According to r²SCAN ΔSCF on r²SCAN+rVV10 geometries, a surface Ta atom (bonded to H and 4 N, and to Si of the adsorbate; 0.6 Å below the adsorbate-free surface's top heavy atom) beside reacted SiH3(NiPr2) (split into C6H16NSi (on N and Ta) and H (on Ta)) on bare cubic TaN(100), distorted (coverage 0.65 per nm²) (remark: its lab check passed, but had no case like this; the thin slab distorts; the surface is metastable, as it has a lower form; the slab is probably too thin, so it may be 0.4 eV off; other products may be lower) has a ΔBE(Ta 4f7/2) vs. the substrate peak of -0.77 eV, an initial-state component of the Ta 4f7/2 binding energy shift with respect to the substrate line of -1.06 eV and a final-state contribution to the Ta 4f7/2 core-level shift relative to the substrate peak of 0.29 eV.